Computed values

Task: estimate the RPBE on rescaled r2SCAN geometries result for a free-standing (10-11) slab, 0.78 nm thick, of TaSi2 (tantalum silicide) [P6_222] (20-layer slab, Si-terminated on both sides, outermost Si–Si interlayer spacing 0.67 Å before relaxation).
Answer: N(E_F) 0.505 states/(eV atom)

Q: What does LDA on PBEsol geometries give for randomly distributed substitutional Pd on Rh sites in Rh [Fm-3m] (concentration of 5.8 per 100 host sites)?
A: The N(E_F) is 1.3 states/(eV atom).